DFT results

Formula; Case; Functional; Ge(central)–Si(leaving) Wiberg index; IAO charge on the central Ge atom [e]; IAO partial charge of the leaving silicon atom [e]; WBI(Ge–O, forming)
second transition state in the aqueous oxidation of the Ge-Si bond of GeH(SiH3)2-SiH3 (a cluster model of SiGe) by H2O2 with NH3; "3 further explicit waters, etchant at 1 mol/L, its parts already together, multistep oxidation; at this point: Ge-O forms, Ge-Si breaks, O-O breaks and 2 H transfers"; ωB97M-V/SMD//B3LYP-D4; 0.40; -0.31; 0.83; 0.12